Calculations on ZnSnBi2 (space group R3m, no. 160) with PBEsol yield a formation energy of 0.1 eV atom⁻¹.